First-principles data

beta-silicon nitride, substitutional titanium on the silicon site paired with a hydrogen interstitial defect (Ti<sub>Si</sub>–H<sub>i</sub>), charge -1, Cs symmetry, local vibrational mode: the 8th highest of 8, mostly of atoms other than the defect's H, in a phonon gap | r2SCAN meta-GGA (remark: may lie within the host's longitudinal optical band) | share of the mode's kinetic energy (on an N 2.06 Å from the defect's H, the higher in share of 2 such) 0.29 | share of the mode's kinetic energy (on an N 2.06 Å from the defect's H, the lower in share of 2 such) 0.25 | share of the mode's kinetic energy (on a Ti 1.73 Å from the defect's H) 0.07 | share of the mode's kinetic energy (on a nearby N, the higher in share of 2 such) 0.05 | share of the mode's kinetic energy (on a nearby N, the lower in share of 2 such) 0.05 | share of the mode's kinetic energy (on a Si 1.78 Å from the defect's H, the higher in share of 2 such) 0.04
zinc-blende SiGe in F-43m, interstitial F next to interstitial O, an ordered alloy, charge -1, Cs symmetry, local vibrational mode: the 2nd highest of 7 found about its light atoms | r2SCAN meta-GGA (remark: the defect has a further local mode, which wasn't calculated) | share of the mode's kinetic energy (on the defect's O) 0.66 | share of the mode's kinetic energy (on a Si 1.63 Å from the defect's O) 0.17 | share of the mode's kinetic energy (on a Ge 1.81 Å from the defect's O) 0.12 | share of the mode's kinetic energy (on the defect's F) 0.03 | angle of the motion from a ⟨111⟩ direction (for the defect's O) 15 degrees